DFT results

Calculations on Cu2ZrSeS2 (C2/m) with r²SCAN yield an effective mass of electrons of 0.81 mₑ.